With rev-vdW-DF2, we obtain for the reaction SiN* → N* + Si* on Al/Sc-terminated Al3Sc(111) a TS N···Si distance (bond cleavage) of 2.37 Å, a modulus of the imaginary harmonic frequency of the transition structure on a rigid slab of 151 1/cm, a q_Bader(ads) at the TS of -2.84 e and a zero-point energy correction to the forward activation energy of -0.02 eV. With rev-vdW-DF2, we obtain for the splitting of adsorbed SiH3N(C(CH3)(NCH3))(CH3) into surface-bound SiH3 and N,N'-dimethylacetamidinate fragments on the CoSi2(111) face terminated by silicon (Me-amd: N,N'-dimethylacetamidinate) a TS N···Si distance (bond cleavage) of 2.01 Å, a modulus of the imaginary harmonic frequency of the transition structure on a rigid slab of 254 1/cm, a q_Bader(ads) at the TS of -0.31 e and a zero-point energy correction to the forward activation energy of -0.04 eV. Calculations on the surface reaction SiCl3N(C(CH3)(NCH3))(CH3)(ads) → Me-amd(ads) + SiCl3(ads) on CoSi(100) (Co/Si termination) (Me-amd: N,N'-dimethylacetamidinate) with rev-vdW-DF2 (remark: DFT didn't follow the whole path) yield a TS N···Si distance (bond cleavage) of 1.75 Å, a modulus of the imaginary harmonic frequency of the transition structure on a rigid slab of 110 1/cm, a q_Bader(ads) at the TS of -0.16 e and a zero-point energy correction to the forward activation energy of -0.02 eV. Calculations on the dissociation of adsorbed SiI3N(CH3)2 into adsorbed N(CH3)2 and SiI3 on the Si-terminated Mo3Si(110) surface with rev-vdW-DF2 yield a TS N···Si distance (bond cleavage) of 2.85 Å, a modulus of the imaginary harmonic frequency of the transition structure on a rigid slab of 38 1/cm, a q_Bader(ads) at the TS of -1.05 e and a zero-point energy correction to the forward activation energy of -0.04 eV. Calculations on the decomposition of surface-bound SiClN(CH3)2 to surface-bound N(CH3)2 and SiCl on silicon-terminated tetragonal MoSi2(112) with rev-vdW-DF2 yield a TS N···Si distance (bond cleavage) of 2.46 Å, a modulus of the imaginary harmonic frequency of the transition structure on a rigid slab of 58 1/cm, a q_Bader(ads) at the TS of -0.75 e and a zero-point energy correction to the forward activation energy of -0.04 eV. With rev-vdW-DF2, we obtain for the reaction SiN(CH3)2* + H* → HN(CH3)2* + Si* on Si-terminated tetragonal WSi2(112) (remark: the saddle is only one stage's, and another may be higher; DFT didn't follow the whole path) a TS N···Si distance (bond cleavage) of 1.84 Å, a transition-state N–H distance for the bond being formed of 1.40 Å, a modulus of the imaginary harmonic frequency of the transition structure on a rigid slab of 1253 1/cm, a q_Bader(ads) at the TS of 0.06 e and a zero-point energy correction to the forward activation energy of -0.05 eV. With rev-vdW-DF2, we obtain for SiN(C(CH3)(NCH3))(CH3)* → Me-amd* + Si* on Cu(111) (Me-amd: N,N'-dimethylacetamidinate) a TS N···Si distance (bond cleavage) of 2.79 Å, a modulus of the imaginary harmonic frequency of the transition structure on a rigid slab of 78 1/cm, a q_Bader(ads) at the TS of -0.11 e and a zero-point energy correction to the forward activation energy of -0.05 eV. With rev-vdW-DF2, we obtain for the reaction SiN(C(CH3)(NCH3))(CH3)* → Me-amd* + Si* on Si-terminated NiSi2(111) (Me-amd: N,N'-dimethylacetamidinate) a TS N···Si distance (bond cleavage) of 2.32 Å, a modulus of the imaginary harmonic frequency of the transition structure on a rigid slab of 101 1/cm, a q_Bader(ads) at the TS of -0.37 e and a zero-point energy correction to the forward activation energy of -0.08 eV.